Calculated properties

| Crystal | Symmetry | Case | Method | Remark | Result |
|---|---|---|---|---|---|
| amorphous InGaZnO4 generated with a cooling rate of 3 K/ps | - | O atom (bonded to 1 In, 1 Ga and 1 Zn; 2.03 Å from the defect) at interstitial H (charge +1; as a hydroxyl; nearest metals Zn at 2.4 Å, Zn at 2.5 Å, In at 2.7 Å, Ga at 2.7 Å and Zn at 2.8 Å) | LAK on r2SCAN geometries | such values missed their lab check; a learned potential made the glass; includes a lasting rearrangement of the glass | nuclear quadrupole coupling constant C_Q of ¹⁷O 5.09 MHz |
| In-Ga-Zn oxide (amorphous, 2:1:2 metal atomic ratio) | - | O atom (bonded to 1 In, 1 Ga and 1 Zn at 1.82 to 2.15 Å), defect-free, quenched sample 4 | HSE06 on r2SCAN geometries | such values missed their lab check; a learned potential made the glass | nuclear quadrupole coupling constant C_Q of ¹⁷O 6.24 MHz |
| fourth transition state in the aqueous cleavage of the Ge-N bond of Ge(OH)3-NH2 (a cluster model of the oxidised surface of a nitride of Ge) by OH⁻ | - | 3 further explicit waters, etchant at 1 mol/L, associative path; at this point: Ge-N breaks | ωB97M-V/SMD//B3LYP-D4 | - | WBI of the Ge–N bond to the leaving group 0.21; intrinsic atomic orbital partial charge on the central germanium atom 1.67 e; q_IAO(leaving N) -0.81 e |
| bare molybdenum(110) | - | reaction [C2H5O]* + Hf(NMe2)4 → NMe2* + [C2H5O]Hf(NMe2)3 (Hf(NMe2)4 = tetrakis(dimethylamido)hafnium) at a full inhibitor layer of ethanol (bound by EtOH → C2H5O* + ½ H2; 5.9 per nm²), less one molecule per cell,, 1.54 nm² cell | r2SCAN+rVV10 | not checked against measurements; the reference layer relaxed to a lower form | ΔE, separated reactants → adsorbed products -0.47 eV |
| AlTi | P4/mmm | isolated [110] nanowire with a diameter of 0.6 nm, made, indices of the four-atom cell, 5 atoms per repeat, as Al3Ti2 | RPBE on rescaled r2SCAN geometries | - | maximum magnetic moment per atomic site 0.96 μ_B; minimum local magnetic moment (negative if antiparallel to the largest) -0.02 μ_B; summed site magnetic moments Σm_i per 5-atom cell 1.69 μ_B |
| reaction of liquid water with Ge(SiH3)2(OH)-H (a cluster model of SiGe) that breaks the Ge-H bond | - | 3 further explicit waters, in pure water, direct path with no adduct | LC-ωPBE-D3(BJ)/SMD//B3LYP-D4 | this method missed its lab check; ωB97M-V's barriers for Ge and SiGe are far above those from measured etch rates | Gibbs free energy barrier at 25 °C (largest rise from the reactants or any preceding minimum) 165.8 kJ mol⁻¹; log10 of the reaction rate per bond in 1/s from the Eyring equation for pure water at 25 °C -16.3 |
| reaction Ti(N(CH3)2)3Cp(NH)* → Ti(N(CH3)2)2Cp(NH)* + N(CH3)2* on N/Ti-terminated TiN(100) | - | - | harmonic transition-state theory on rev-vdW-DF2 | this method missed its lab check on barriers | log₁₀ of the forward rate constant kf (s⁻¹) at 200 °C 12.6; log₁₀ of the forward rate constant kf (s⁻¹) at 300 °C 12.6; log₁₀ of the forward rate constant kf (s⁻¹) at 400 °C 12.6; log10 of the reverse rate constant in s⁻¹ at 300 °C, per site at unit coverages -1.6 |
| c-Si | - | substitutional Ga next to Mn in an interstitial position, in its lowest form at each charge | DD-r2SCAN | - | min eig(Pij), elastic dipole tensor, q = +1, EF − E_VBM = 0 (positive for expansion) 6.7 eV; median eigenvalue of Pij for q = +1 and EF = Ev (positive = lattice expansion) 6.7 eV; maximum eigenvalue of the elastic dipole tensor Pij for q = +1 and EF = E_VBM (positive = expansive) 8.2 eV |